Co3In2O8 (cobalt indium oxide) [No. 12], (110) slab, top layer O, then O and In by r²SCAN → average surface stress (fxx + fyy)/2 (positive in tension) 1.0 N/m
MnFe(BO3)2 [No. 2], (102) slab, top layer O, then O and MnFeB2O2 by r²SCAN+U → average surface stress (fxx + fyy)/2 (positive in tension) 2.9 N/m
SnNb5Se8 [C2/m], (201) surface, ending in half a plane of Sn over Se by r²SCAN → average surface stress (fxx + fyy)/2 (positive in tension) 0.2 N/m
K2Ni(H2P2O7)2·2H2O [No. 2], (001) slab, top layer O, then H, O and HO by r²SCAN+U → average surface stress (fxx + fyy)/2 (positive in tension) 0.4 N/m
orthorhombic dimolybdenum carbide, (010) slab, top layer Mo2C, then Mo2C by r²SCAN → average surface stress (fxx + fyy)/2 (positive in tension) 1.3 N/m
Zr-Cu compound Zr3Cu [No. 123], (110) slab, top layer Zr3Cu, then Zr3Cu by r²SCAN → average surface stress (fxx + fyy)/2 (positive in tension) 1.8 N/m
FeSi-type RuGe, (110) slab, top layer Ge, then RuGe by r²SCAN → average surface stress (fxx + fyy)/2 (positive in tension) 3.5 N/m
Bi2IrO6 (bismuth iridium oxide) [No. 7], (010) slab, top layer O, then O and O by r²SCAN → average surface stress (fxx + fyy)/2 (positive in tension) -0.2 N/m
BaPtSi3 [I4mm], (100) surface, ending in BaPtSi3 over BaPtSi3 by r²SCAN → average surface stress (fxx + fyy)/2 (positive in tension) 1.7 N/m
Fe-Ga compound Fe5Ga3 [No. 65], (221) slab, top layer Fe5Ga3, then Fe5Ga3 by r²SCAN → average surface stress (fxx + fyy)/2 (positive in tension) 3.1 N/m
C18H10N4O4Zn [No. 2], (01-1) slab, top layer half a plane of C, then H by r²SCAN+rVV10 → average surface stress (fxx + fyy)/2 (positive in tension) 0.1 N/m
Ru-Pd-Al compound RuPdAl2 [No. 123], (110) slab, top layer RuPdAl2, then RuPdAl2 by r²SCAN → average surface stress (fxx + fyy)/2 (positive in tension) 2.8 N/m
lanthanum fluoride molybdate [No. 12], (110) slab, top layer F, then O by r²SCAN → average surface stress (fxx + fyy)/2 (positive in tension) 0.1 N/m
Ba2Cu2IrO6 (barium copper iridium oxide) [No. 166], (0001) slab, top layer Ba, then CuO3 by r²SCAN → average surface stress (fxx + fyy)/2 (positive in tension) 1.3 N/m
Mg(ClO4)2·2H2O [No. 12], (100) slab, top layer O, then O and 2 H by r²SCAN+rVV10 → average surface stress (fxx + fyy)/2 (positive in tension) 0.1 N/m
W3CoB3 (tungsten cobalt boride) [No. 63], (100) slab, top layer W3CoB3, then W3CoB3 by r²SCAN → average surface stress (fxx + fyy)/2 (positive in tension) 3.3 N/m
C18H20CuN4O6 [P-1], (010) surface, ending in H over O (out of COH), N, H, C, CH (out of COH), CH, C and C by r²SCAN+rVV10 → average surface stress (fxx + fyy)/2 (positive in tension) 0.1 N/m
Mg-Hf-In compound MgHf2In3 [No. 65], (110) slab, top layer half a plane of In, then In and Hf by r²SCAN → average surface stress (fxx + fyy)/2 (positive in tension) 1.5 N/m
Ti6C5 (titanium carbide) [No. 12], (131) slab, top layer Ti6C5, then Ti6C5 by r²SCAN → average surface stress (fxx + fyy)/2 (positive in tension) 3.0 N/m
Cr2IrB2 [Pnnm], (100) surface, ending in Cr over IrB2 by r²SCAN → average surface stress (fxx + fyy)/2 (positive in tension) 1.3 N/m
C15 HfFe2 [No. 227], (100) slab, top layer half a plane of Hf, then 2 Fe by r²SCAN → average surface stress (fxx + fyy)/2 (positive in tension) 1.5 N/m
La-Mg-Rh compound LaMgRh [No. 62], (001) slab, top layer La, then Rh by r²SCAN → average surface stress (fxx + fyy)/2 (positive in tension) 1.1 N/m
DyMnB4 (dysprosium manganese boride) [No. 55], (110) slab, top layer DyB, then B by r²SCAN → average surface stress (fxx + fyy)/2 (positive in tension) 2.2 N/m
antiperovskite Sc3AlC [No. 221], (110) slab, top layer half a plane of Sc, then ScAlC by r²SCAN → average surface stress (fxx + fyy)/2 (positive in tension) 1.0 N/m